Computed values

an O dangling bond (backed by one Si) with added H near the interface of SiO2 on Si(110) (model 2) (within non-crystalline SiO2, 3.6 Å from interface no. 2) was studied in r2SCAN (remark: one site in one model; a lower structure may be missing; the same calculation in HSE06 missed its lab check), where its Eb,H (positive if bound) w.r.t. interstitial H 4.1 Å into amorphous SiO2 at EF = EV(Si) equals 3.48 eV, its H binding energy (positive if bound) relative to interstitial H 4.1 Å into amorphous SiO2, Fermi level at mid-gap of Si equals 3.48 eV and its binding energy of H relative to an interstitial H 4.1 Å into the amorphous SiO2, EF at the conduction-band minimum of Si (positive = bound) equals 3.37 eV.